First-principles data

GGA-PBE run on V2NbTaO10 in Pm, v_V^{0} (8-fold site), 28 atoms/cell finished: max. displacement of host atoms = 1.057 angstrom
LDA run on TiZrSe4 in P2/m, two-dimensional crystal, N = 3 layers (remark: doubtful) finished: electronic DOS in a window of about ±0.2 eV centered on the Fermi energy = 0.186 states/eV per atom
GGA-PBE run on B1 CsCl(0 0 1) slab, t_film = 6.9 Å (remark: doubtful: it includes the strain energy of another functional's geometry) finished: surface formation energy = 0.08 J/m^2
r²SCAN run on marcasite FeTe2(1 1 0) slab, t_film = 11.9 Å (remark: doubtful: it includes the strain energy of another functional's geometry) finished: surface formation energy = 1.04 J/m^2